Task: estimate the PET-OMAD-S (machine-learned potential) result for the (1 1 0) surface plane of Mg4La2AuAg in Amm2, No. 38 (8.0 Å thick film).
Answer: surface formation energy 0.95 J/m^2

Task: estimate the PBEsol result for the (10-10) surface plane of Sc4RhPd2Ga in R-3m, No. 166 (5.3 Å thick film).
Answer: surface formation energy 1.59 J/m^2

Task: estimate the PBEsol result for the (3 1 1) surface plane of L12 TiPd3 (3.5 Å thick film).
Answer: surface formation energy 2.24 J/m^2

Q: What does PBEsol give for the (1 1 0) surface plane of AgCu3 in Imma, No. 74 (7.9 Å thick film)?
A: The surface formation energy is 1.64 J/m^2.